Simulation summary

1. cubic ZnCd3Te4 [P-43m, cubic], ε_[110] = -2.4%, uniaxial: DFT-LDA lowest zone-center optical phonon frequency (negative if imaginary) 32.95 cm⁻¹
2. orthorhombic ZrW2TiSi4 [Pmm2, orthorhombic], P = 4 GPa: DFT-LDA calculated energy gap 0.00 eV